First-principles data

When Sr5Ta4O15 [P-3c1] is calculated with DFT (r2SCAN), the bulk modulus is 138 GPa.